Simulation summary

| crystal | symmetry | case | method | result |
|---|---|---|---|---|
| Mn<sub>5</sub>Ga<sub>3</sub> | P6<sub>3</sub>/mcm, No. 193 | (10-11)-oriented surface | r2SCAN | workfunction 4.46 eV |
| Ni<sub>2</sub>Te<sub>3</sub>O<sub>8</sub> | C2/c, No. 15 | - | Boltzmann equation in r2SCAN+U | κ<sub>C</sub>/(κ<sub>P</sub> + κ<sub>C</sub>) at T = 300 K (r2SCAN+U phonon BTE) 10.07 %; mean relative phonon linewidth at 300 K (r2SCAN+U) 2.2 % |
| famatinite-type Cu<sub>3</sub>SbSe<sub>4</sub> | - | - | Eliashberg theory (on r2SCAN's linear response, with PBEsol's spin-orbit correction) | Sommerfeld coefficient γ (r2SCAN, SOC-corrected where applicable) 5.48 mJ/(mol K²); superconducting transition temperature from anisotropic Eliashberg theory in r2SCAN, including any correction for spin-orbit coupling 0.0 K; dimensionless e-ph coupling constant 0.21; superconducting transition temperature from isotropic Eliashberg theory 0.0 K; λ⟨ω²⟩ (r2SCAN, with any SOC correction) 43 meV²; logarithmic average phonon frequency ω<sub>log</sub> in r2SCAN, including any spin-orbit correction 11.0 meV |
| Zn<sub>3</sub>Al<sub>2</sub>SeS<sub>5</sub> | Cm, No. 8 | - | HSE06 | calculated energy gap 3.24 eV |
| CaZrGeO5 | P-1 | - | r2SCAN with independent particles and HSE06's gap, at 589 nm | optical birefringence at λ = 589 nm (provided ħω is below the direct bandgap) 0.083; index of refraction at λ = 589 nm (if hν is below the direct bandgap) 1.88 |
| Li<sub>3</sub>Ni<sub>4</sub>SbO<sub>8</sub> | C2/m, No. 12 | - | r2SCAN+U | calculated minimum direct band gap 2.29 eV |
| K<sub>2</sub>ThS<sub>3</sub> | C2/m, No. 12 | - | Boltzmann equation in r2SCAN | Wigner coherence term as a fraction of the total lattice thermal conductivity at 300 K (r2SCAN, Boltzmann transport) 8.00 %; κ<sub>L</sub> anisotropy (max/min) at 300 K from the r²SCAN phonon BTE 1.79; lowest directional κ<sub>L</sub> at 300 K (r2SCAN, phonon BTE) 1.31 W/m·K; average phonon linewidth-to-frequency ratio at 300 K from the Boltzmann transport equation with r2SCAN 2.20 %; average lattice thermal conductivity at 300 K (r2SCAN) 1.8 W/m·K |
| MnRu | Pm-3m, No. 221 | - | r2SCAN | net spin moment 1.57 μB per atom |